Computed values

Task: estimate the r²SCAN+rVV10 result for the reaction Si-H* + MgCp2 → Si-C5H5* + MgH(C5H5) (ligand's swap with surface hydrogen) on Si(100)-2×1 slab with the dangling bond of every dimer atom saturated by one H (cell area 1.18 nm²).
Answer: length of the new Si-C bond in the product 1.93 Å